Calculated properties

When the band of the antisymmetric N-H stretch of weakly hydrogen-bonded NH2 bonded to Hf and Si (one mode per cell) at the reacting site after the step N-H* + HfCl4 → N-HfCl3* + HCl on α-cristobalite SiO2(101) with 4.9 NH2 per nm² (1.6 nm² cell) is calculated with HSE06-D3(BJ) (remark: such values missed their lab check in r2SCAN+rVV10; one of several forms of this termination; the product may have lower forms), the harmonic wavenumber is 3527 1/cm.